Within r2SCAN+rVV10, MoSnTa$_2$S$_6$Se$_2$ in Pm, no. 6 (2 + 2 superlattice) is found to have an average distance d$_{avg}$ from Mo to the 6 nearest atoms of 2.490 angstrom and an average distance d$_{avg}$ from Sn to the 6 nearest atoms of 2.631 angstrom.